crystal; symmetry; functional; result
monoclinic Ru2CoPtSi8; P2/m; DFT-PBE; density of states within about 0.4 eV of the Fermi level 0.408 states/eV per atom
orthorhombic TaNb3P4; Pmm2; DFT-PBEsol; density of states within about 0.4 eV of the Fermi level 0.547 states/eV per atom
Ti2Co2GeSi; P-6; DFT-r2SCAN; density of states within about 0.4 eV of the Fermi level 0.676 states/eV per atom
monoclinic HfNbN2; P2/m; DFT-PBEsol; "density of states within about 0.4 eV of the Fermi level 0.419 states/eV per atom; energy relative to the C2/m order 46.39 meV/atom"